First-principles data

- LaAuSb2 [P4/nmm]: r2SCAN shear modulus G 29 GPa, modulus of elasticity 77 GPa
- Tb2CaSe4 [P2/m]: r2SCAN+rVV10 shear modulus G 32 GPa, modulus of elasticity 78 GPa
- SmVO4 [I41/a]: r2SCAN shear modulus G 61 GPa, modulus of elasticity 162 GPa
- Sn12ZrSr3O16 [P1]: r2SCAN shear modulus G 16 GPa, modulus of elasticity 40 GPa
- Zr2Nb2C3 [C2/m]: r2SCAN shear modulus G 140 GPa, modulus of elasticity 343 GPa
- GaY2Te [Cmcm]: r2SCAN shear modulus G 42 GPa, modulus of elasticity 105 GPa
- K2Pt3SnSe6 [R-3m]: r2SCAN+rVV10 shear modulus G 17 GPa, modulus of elasticity 42 GPa
- InAg8 [I4/mmm]: r2SCAN shear modulus G 28 GPa, modulus of elasticity 76 GPa
- CrGe2 [P6222]: PBEsol shear modulus G 110 GPa, modulus of elasticity 268 GPa
- RuBiSe [P21/c]: r2SCAN+rVV10 shear modulus G 77 GPa, modulus of elasticity 190 GPa
- L21 InZrPd2: r2SCAN shear modulus G 36 GPa, modulus of elasticity 101 GPa
- TiZr2Si2 [P4/mbm]: r2SCAN shear modulus G 99 GPa, modulus of elasticity 241 GPa